Simulation summary

We ran DFT (PBEsol) on Mg2SiGe2 [Cm] and found that its density is 3.539 g/cm³, its mean distance to the nearest neighbour is 2.553 Å, its lattice constant a is 20.54 Å, its lattice constant b is 3.757 Å, its lattice constant c is 5.416 Å and its β of the conventional cell is 94.66 °.
When Ti4Ni3PtGe4 [P-43m] is calculated with DFT (r2SCAN), the density is 7.602 g/cm³, the mean distance to the nearest neighbour is 2.458 Å, the lattice constant a is 5.712 Å, the mean distance from Pt to its 8 nearest neighbours is 2.542 Å and the mean distance from Ni to its 8 nearest neighbours is 2.451 Å.
We ran DFT (r2SCAN) on ordered Mg0.5Cd0.5Te0.75S0.25 [Pm] and found that its density is 4.183 g/cm³, its mean distance to the nearest neighbour is 2.669 Å, its lattice constant a is 7.960 Å, its lattice constant b is 4.589 Å, its lattice constant c is 8.034 Å and its β of the conventional cell is 111.4 °.
When CuPt-ordered Ga2SbAs [R3m] (1 + 1 superlattice) is calculated with DFT (r2SCAN), the density is 5.410 g/cm³, the mean distance to the nearest neighbour is 2.508 Å, the lattice constant a is 4.177 Å, the lattice constant c is 20.48 Å, the mean distance from As to its 4 nearest neighbours is 2.511 Å and the mean distance from Sb to its 4 nearest neighbours is 2.610 Å.
When LuAlTa2O8 [Cmmm] is calculated with hybrid DFT (HSE06), the density is 8.277 g/cm³, the mean distance to the nearest neighbour is 1.963 Å, the lattice constant a is 6.509 Å, the lattice constant b is 6.862 Å, the lattice constant c is 6.215 Å and the mean distance from the Lu site to its 6 nearest neighbours is 2.192 Å.
When WRuSi2 [P-6m2] is calculated with DFT (r2SCAN), the density is 9.853 g/cm³, the mean distance to the nearest neighbour is 2.435 Å, the lattice constant a is 3.200 Å, the lattice constant c is 6.483 Å and the mean distance from the Ru site to its 6 nearest neighbours is 2.412 Å.
When AsSb3Se3Te3 [Pm] is calculated with r2SCAN+rVV10, the density is 5.995 g/cm³, the mean distance to the nearest neighbour is 2.763 Å, the lattice constant a is 7.132 Å, the lattice constant b is 4.095 Å, the lattice constant c is 10.27 Å and the β of the conventional cell is 101.8 °.
When BaAgCuAs2 [I-4m2] is calculated with DFT (r2SCAN), the density is 6.928 g/cm³, the mean distance to the nearest neighbour is 2.795 Å, the lattice constant a is 4.486 Å, the lattice constant c is 10.93 Å and the mean distance from the Ag site to its 4 nearest neighbours is 2.632 Å.
We ran DFT (r2SCAN) on ScRhPdCd [F-43m] and found that its density is 9.137 g/cm³, its mean distance to the nearest neighbour is 2.787 Å, its lattice constant a is 6.436 Å and its mean distance from the Pd site to its 8 nearest neighbours is 2.787 Å.
When BaAg2SeTe [P3m1] is calculated with hybrid DFT (HSE06), the density is 6.367 g/cm³, the mean distance to the nearest neighbour is 2.919 Å, the lattice constant a is 4.680 Å, the lattice constant c is 7.693 Å and the mean distance from the Ba site to its 12 nearest neighbours is 3.649 Å.
When ordered CaCuSb0.75As0.25 [I4mm] is calculated with DFT (r2SCAN), the density is 5.352 g/cm³, the mean distance to the nearest neighbour is 2.760 Å, the lattice constant a is 6.208 Å, the lattice constant c is 13.76 Å, the mean distance from As to its 4 nearest neighbours is 2.533 Å and the mean distance from Sb to its 4 nearest neighbours is 2.754 Å.
When ordered W1.5Mo0.5Ru [Cmmm] is calculated with DFT (r2SCAN), the density is 15.50 g/cm³, the mean distance to the nearest neighbour is 2.648 Å, the lattice constant a is 4.404 Å, the lattice constant b is 13.46 Å, the lattice constant c is 3.070 Å and the mean distance from the W site to its first shell of neighbours is 2.777 Å.